DFT results

| formula | system | theory | remark | result |
|---|---|---|---|---|
| a free-standing (101) film of 3 cation layers cut from rutile (P42/mnm) SnO2 | bare | HSE06 on r2SCAN+rVV10 geometries | not checked against measurements; the k-mesh can miss a band edge | average bulk-based EA of the two surfaces 5.87 eV |
| substrate-free HfO2 film 5 cation layers thick, cut parallel to the (111) plane of the monoclinic P21/c crystal | 49 Å² surface cell, 3 HCl added to each of the top and bottom faces | r2SCAN+rVV10 | not checked against measurements; sensitive to the arrangement of H; the k-mesh can miss a band edge | average bulk-based EA of the two surfaces 4.50 eV |
| unsupported (101) thin film of I41/amd anatase TiO2 with a thickness of 6 metal-atom layers | p(2×1), clean surfaces, 1 substitutional Ba at Ti sites with 1 O vacancy per 39 Å² cell, dopants in the middle of the film | one-shot HSE06 on r2SCAN+rVV10 orbitals and geometries | not checked against measurements; one-shot gaps come out too wide in this compound; the k-mesh can miss a band edge | electron affinity χ on the side with the higher vacuum level 4.50 eV; electron affinity (EA) on the lower-vacuum-level side 4.08 eV; calculated bandgap (counting any surface states) 3.9 eV |
| unsupported (101) thin film of I41/amd anatase TiO2 with a thickness of 6 metal-atom layers | 2x1 cell, bare film, Ca-doped at 1 Ti sites with 1 O vacancy, cell area 39 Å², dopants in the 2nd cation layer | one-shot HSE06 on r2SCAN+rVV10 orbitals and geometries | not checked against measurements; one-shot gaps come out too wide in this compound; the k-mesh can miss a band edge | electron affinity of the surface near the dopants 4.15 eV; electron affinity χ on the far side of the film 4.20 eV; calculated bandgap (counting any surface states) 4.2 eV |